First-principles data

| Compound | Symmetry | Case | Functional | Remark | Isotropic ²⁵Mg hyperfine coupling a [MHz] | Axial ²⁵Mg hyperfine coupling b (A∥ = a + 2b) [MHz] |
|---|---|---|---|---|---|---|
| MgO | Fm-3m | Ti on Mg's site next to a vacancy of O, charge 0, spin 1, about C4v symmetry, nucleus: Mg with 6 O at 2.09 to 2.11 Å, 3.07 Å from the atom with the most spin, mean of 4 alike | PBEsol on HSE06 geometries | the isotropic part lacks core polarization | -0.62 | -0.14 |